DFT results

When one impact of a neutral 25 eV H atom on Cl/Si(100) at a coverage of 10.2 atoms/nm² (starting from the clean p(2×2) buckled-dimer surface) (normal incidence, aimed 0.1 Å from the highest Si atom, on a line passing 1.85 Å from an Cl 1.0 Å above the top and 0.10 Å from an Si at the top, slab at 0 K, at the moment of greatest force on the projectile) is calculated with r2SCAN+rVV10 on r2SCAN geometries (remark: not checked against measurements; the pseudopotentials make the closest collision's repulsion too low; one trajectory, not a mean), the E_pot − E_pot(slab at rest, projectile at ∞) is 23.38 eV.